Computed values

An O atom (neighbours Ga at 1.91 Å (which has 4 O), Zn at 2.00 Å (4 O), In at 2.20 Å (6 O), In at 2.30 Å (4 O); 3.32 Å from the defect) at an O vacancy holding one H (charge 0; as H on metal; the missing O was bonded to 2 In and 2 Zn; nearest metals In at 1.9 Å, Zn at 2.0 Å, Zn at 2.2 Å, In at 2.7 Å and Zn at 3.5 Å) in amorphous In-Ga-Zn oxide (In:Ga:Zn = 1:1:2) was studied in HSE06 on r2SCAN geometries (remark: not checked against measurements; a learned potential made the glass; this form is never the stable one in HSE06), where its A_iso(¹⁷O) equals -48.6 MHz, its smallest-magnitude principal component of the oxygen-17 hyperfine interaction equals -40.9 MHz, its intermediate-magnitude principal component of the oxygen-17 hyperfine interaction equals -41.1 MHz and its ¹⁷O HFC tensor principal value of greatest magnitude equals -63.9 MHz. Within HSE06 on r2SCAN geometries, an O atom (neighbours Ga at 1.85 Å (which has 5 O), Zn at 1.97 Å (4 O), Zn at 2.02 Å (4 O), In at 2.25 Å (4 O); 2.87 Å from the defect) at an O vacancy (charge 0; the missing O was bonded to 2 In and 1 Ga; nearest metals In at 1.5 Å, In at 1.6 Å, Ga at 2.9 Å, Ga at 3.1 Å and In at 3.4 Å) in amorphous In-Ga-Zn-O (In:Ga:Zn = 3:1:2) (remark: such values missed their lab check; a learned potential made the glass; it may ionize in a larger cell; includes a lasting rearrangement of the glass) is found to have an oxygen-17 quadrupolar coupling C_Q of 3.35 MHz and a ηQ of 0.67. AlMe adsorbed on bare Cu(111) (coverage 1.14 per nm², intact) was studied in rev-vdW-DF2 (remark: the same calculation in r2SCAN+rVV10 missed its lab check), where its adsorption energy E_ads (negative = exothermic) equals -2.82 eV. the reaction Ni(EtCp)* → Ni* + (EtCp)* on Ni/Si-terminated NiSi(111) was studied in rev-vdW-DF2 (remark: the saddle has no imaginary mode on a rigid slab; DFT didn't follow the whole path), where its r(Ni···C) of the scissile bond in the transition structure equals 3.16 Å, its net adsorbate charge at the transition state from Bader analysis equals -1.01 e and its ZPVE correction to the forward barrier height equals -0.03 eV. tetragonal (P42/nmc) ZrO2 with La on 6.25% of the cation sites, Si on 3.12% of the cation sites and compensating vacancies on 1.56% of the O sites (stress-free, one quasi-random Zr29La2SiO63 cell) was studied in r2SCAN+rVV10 (remark: this method missed its lab check), where its direction-averaged clamped-strain static permittivity equals 35.7, its lowest principal static κ at fixed strain equals 21.8, its ε2^S (static, ε1^S ≤ ε2^S ≤ ε3^S, principal values) equals 41.8 and its largest principal low-frequency dielectric constant, clamped (fixed strain) equals 43.4. CF3C(O)2CHC(CF3)O adsorbed on Ir(211) was studied in rev-vdW-DF2 (remark: this method missed its lab check), where its formation energy w.r.t. H2O(g) + CH4(g) + HF(g) + H2(g) equals 8.51 eV. the gas-phase abstraction CuCl + H → Cu + HCl was studied in PW6B95-D3(BJ)//ωB97X-D3(BJ) (remark: the same calculation in ωB97M-V missed its lab check on activation energies), where its enthalpy of activation at 298 K (doublet pathway, from separated reactants) equals -44.8 kJ/mol. a slab model of the orthorhombic Pca21 HfO2 (011) surface (free-standing, 12 cation layers) (polar axis c, with 1 × (F⁻ added on the positive face and O replaced by F on the negative face) per 37 Å² cell) was studied in r2SCAN+rVV10 (remark: not checked against measurements), where its cation interlayer relaxation Δd_1,2 vs. bulk (counted from the P+ surface) equals -21.7 %, its cation interlayer relaxation Δd_2,3 vs. bulk (counted from the P+ surface) equals 10.6 %, its cation interlayer relaxation Δd_3,4 vs. bulk (counted from the P+ surface) equals -2.8 %, its cation interlayer relaxation Δd_4,5 vs. bulk (counted from the P+ surface) equals 1.7 %, its cation interlayer relaxation Δd_5,6 vs. bulk (counted from the P+ surface) equals -0.8 % and its cation interlayer relaxation Δd_6,7 vs. bulk (counted from the P+ surface) equals 0.4 %. an isolated neutral Al–P atom pair (lowest electronic state found, relative to the separate atoms) was studied in scalar-relativistic CCSD(T) (remark: not checked against measurements), where its two-body interaction energy at 1.5 Å separation equals 5.643 eV, its two-body interaction energy at 1.6 Å separation equals 2.684 eV, its two-body interaction energy at 1.8 Å separation equals -0.459 eV and its two-body interaction energy at 2 Å separation equals -1.635 eV. Within DFT (PBEsol), Ti-site Si at the (113) twin boundary in the C54 phase of TiSi2 (one antisite atom per 0.72 nm², with a the shortest axis and c the longest) (remark: not checked against measurements; the fracture surfaces are metastable) is found to have a Rice-Wang strengthening energy per antisite atom (positive = strengthening, negative = embrittling), antisite atom remaining in its as-cleaved surface site of -0.50 eV. Within r2SCAN on HSE06 geometries, carbon on the oxygen site (CO) in ZnO (charge +1, spin 3/2, about C3v symmetry, nucleus: Zn with 4 O at 1.96 to 1.99 Å, 3.81 Å from the atom with the most spin, mean of 6 alike) (remark: this charge is never the stable one; the sign means little, as η is near 1) is found to have a CQ(⁶⁷Zn) of 3.84 MHz. Antisite disorder in CuAl [C2/m] (long-range order parameter 0.00, where 1 is ordered and 0 random) was studied in r2SCAN on PBEsol geometries (remark: the lattice partly rebuilt itself on relaxing; a cell changed shape, which a film might not allow; not fully relaxed), where its approximate Al share of the projected DOS at the Fermi level equals 28 % and its approximate Cu share of the projected DOS at the Fermi level equals 72 %. the reaction GeH2(GeH3)(g) → GeH2(g) + GeH3(g) was studied in r2SCAN-D4//ωB97X-D3(BJ) (remark: not checked against measurements), where its bond strength (BDE, 0 K) equals 2.07 eV. Within r2SCAN meta-GGA, a Ga atom (bonded to 4 O; 3.18 Å from the defect) (the higher in shift of 2 such) at interstitial H (charge +1; as a hydroxyl; nearest metals Zn at 2.5 Å, Zn at 2.5 Å, Zn at 2.5 Å, Ga at 3.2 Å and Ga at 3.2 Å) in amorphous In-Ga-Zn-O (In:Ga:Zn = 1:2:1) (remark: not checked against measurements; a learned potential made the glass; without the cell's charged background, about 0.2 eV higher per unit of positive charge; with the core hole its sign may differ) is found to have a Ga 1s BE shift (initial state only) vs. mean Ga BE of the defect-free film of 0.15 eV and a Ga 1s BE shift (initial state only, same atom, defective minus pristine) of -0.02 eV. Within rev-vdW-DF2, an adatom of H on the S face on free-standing monolayer MoSSe (Janus 2H) (remark: not checked against measurements) is found to have a zero-charge defect formation energy, H2 gas reservoir of 1.57 eV. An In atom (bonded to 6 O; 2.82 Å from the defect) at interstitial H (charge -1; as a hydroxyl; nearest metals In at 2.6 Å, Ga at 2.6 Å, Ga at 2.8 Å, In at 2.8 Å and In at 3.1 Å) in amorphous In-Ga-Zn oxide (In:Ga:Zn = 10:1:1) was studied in r2SCAN meta-GGA (remark: not checked against measurements; a learned potential made the glass; it may ionize in a larger cell; metals trap two of the electrons, and in HSE06 such forms are almost never as stable as charge +1; includes a lasting rearrangement of the glass; without the cell's charged background, about 0.2 eV higher per unit of positive charge; with the core hole its sign may differ), where its In 1s BE shift (initial state only) vs. mean In BE of the defect-free film equals 0.24 eV and its In 1s BE shift (initial state only, same atom, defective minus pristine) equals 0.22 eV. Within DFT (PBEsol), Ca-doped tetragonal (P42/nmc) Hf0.5Zr0.5O2 with Ca on 6.25% of cation sites and compensating vacancies on 3.12% of O sites (clamped to the polar phase's (111) plane at +2% biaxial strain, in its own lowest orientation, one quasi-random Hf15Zr15Ca2O62 cell) (remark: not checked against measurements; the tetragonal cell is distorted, and is tetragonal only on average) is found to have an average high-frequency dielectric constant ε∞ of 5.18. Within HSE06-D3(BJ)//r2SCAN+rVV10, the reaction CH3* + H* → CH4(g) (recombinative desorption) at two top atoms that surface each other across a trough (Ge-CH3 and Ge-H) on otherwise H-saturated Si(110) (1.25 nm² cell) (remark: r2SCAN+rVV10 missed its lab check on barriers; a state with two lone dangling bonds may have a lower, spin-polarized form) is found to have an Ea from the start of the path of 2.48 eV and a backward barrier from the adsorbed products of 1.21 eV. Within harmonic transition-state theory on RPBE//rev-vdW-DF2, AlH(CH3)Cl* → AlH(CH3)* + Cl* on Al/Sc-terminated Al3Sc(111) is found to have a lg(k_fwd/s⁻¹) at 200 °C of 11.7, a lg(k_fwd/s⁻¹) at 300 °C of 11.8, a lg(k_fwd/s⁻¹) at 400 °C of 11.9, a log10(k_rev/s⁻¹) at 300 °C, per site at unit coverages of 9.4 and a reactive sticking coefficient at 300 °C (log10) of 0.0. Within transition-state theory on rev-vdW-DF2//r2SCAN+rVV10, the reaction Hf(NMe2)4 → C8H23HfN4* + H* (by C-H scission; Hf(NMe2)4 = tetrakis(dimethylamido)hafnium) at a full inhibitor layer of bis(dimethylamino)dimethylsilane (bound by SiMe2(NMe2)2 → SiC6H17N2* + ½ H2; 1.9 per nm²) on clean (0001) surface of ruthenium (1.57 nm² cell, gas at 10 Pa) (remark: not checked against measurements; the inhibitors move aside, over an unknown barrier; with estimated vibrations) is found to have an Arrhenius activation energy for reaction from the adsorbed state (250 °C) of 1.18 eV, a log10 of the forward rate constant from the adsorbed state (s⁻¹) at 250 °C of -2.7, a log kb (base 10, backward reaction, s⁻¹) at 250 °C of 6.7 and a log10 of the reactive sticking coefficient at 250 °C of -17.3. The reaction O-H* + HfCp(NMe2)3 → O-Hf(C5H5)(NMe2)2* + HNMe2 (HfCp(NMe2)3 = (cyclopentadienyl)tris(dimethylamido)hafnium) on hydroxylated monoclinic ZrO2(-111), with 4.5 bridging OH per nm² (1.33 nm² cell, gas at 10 Pa) was studied in transition-state theory on r2SCAN+rVV10 (remark: not checked against measurements; a lower, reacted state exists), where its −kB d ln k_des/d(1/T) of the gaseous product at 250 °C equals 1.25 eV, its log10 of the pre-exponential factor for product desorption in s⁻¹ at 250 °C equals 17.8 and its common logarithm of k_des in s⁻¹ for the volatile product at 250 °C equals 5.7. CH3 on Mo(110) precovered with 1.7 ethylbenzene molecules per nm² (1.75 nm² cell, PhEt: ethylbenzene) was studied in r2SCAN+rVV10//rev-vdW-DF2 (remark: the same calculation in rev-vdW-DF2 missed its lab check on clean surfaces; the search may have missed a lower arrangement of the layer; the clean surface's cell may differ in width), where its change in adsorbate binding energy from the clean surface (positive = weakened, negative = strengthened) equals 0.07 eV. Within HSE06 ΔSCF on r2SCAN+rVV10 geometries, a Hf atom (in C6H16HfN2; bonded to 2 N, and to 2 O of the surface) of the adsorbed product of the step O-H* + O-Hf(NEtMe)3* → (O)2Hf(NEtMe)2* + HNEtMe (earlier: Hf(NEtMe)4 binds at O-H and loses NEtMe as HNEtMe) on silicon (100) surface (2×1) whose dimers each carry one hydrogen atom and one OH group, with all the groups on the same side of the row (coverage 0.85 per nm²) (remark: its lab check passed, but had no case like this; its calibration, in a metal, may not carry over; the product may have lower forms; less sure, as electrons probably drifted into a level that the hole pulls down; less sure for a transition metal in a compound) is found to have a Hf 4f7/2 core-level binding energy (CLBE, from the surface's pre-adsorption vacuum level, aligned to one measured peak) of 20.26 eV. the intermediate in the aqueous cleavage of the Si-C bond of SiF3-CH3 (a cluster model of a low-k organosilicate) by OH⁻ (1 further explicit water, etchant at 1 mol/L, associative path; at this point: adduct) was studied in B3LYP-D4/C-PCM, where its Si–C_LG distance (LG: leaving group) equals 1.869 Å, its d(Si–O) of the new bond equals 1.690 Å and its angle between the newly formed bond and the leaving-group bond equals 124 degrees.